Computed values

At the r2SCAN+rVV10//rev-vdW-DF2 level, an adlayer of atomic C on Si-terminated Mo5Si3(110) (1.01 nm² cell) (remark: not checked against measurements; the surface itself rearranges) shows an adsorbate formation energy averaged over the layer, 8.0 nm⁻², with chemical potentials set by CH4(g) and H2(g) of 2.50 eV, an adsorbate formation energy averaged over the layer, 9.9 nm⁻², with chemical potentials set by CH4(g) and H2(g) of 2.51 eV, an adsorbate formation energy averaged over the layer, 11.9 nm⁻², with chemical potentials set by CH4(g) and H2(g) of 2.60 eV and an adsorbate formation energy averaged over the layer, 12.9 nm⁻², with chemical potentials set by CH4(g) and H2(g) of 2.65 eV. According to LAK on r2SCAN geometries, an O atom (bonded to 1 In and 2 Ga at 1.85 to 2.09 Å) in non-crystalline In-Ga oxide of metal composition In:Ga = 1:2 (defect-free, quenched sample 2) (remark: such values missed their lab check; a learned potential made the glass) has a ¹⁷O quadrupole coupling constant (C_Q) of 5.58 MHz.